Computed values

compound  system  method  remark  formation energy [eV/atom]
3R-MoSe2  two-dimensional crystal, 1-layer  MACE-MPA-0 (machine-learned potential)  doubtful: it includes the strain energy of another functional's geometry  -0.69